{"formula": "TaFeCaPbO6", "sg": "F-43m", "xc": "PBE", "magnetic moment [μB per atom]": 0.5}